{"formula": "ordered Cs0.5Li0.5I", "sg": "P4/nmm", "case": "uniaxially strained by +1.5% along [001]", "xc": "PET-OMat-S (machine-learned potential)", "energy relative to the unstrained cell [meV/atom]": 0.571, "uniaxial stress, positive in tension [GPa]": 0.267}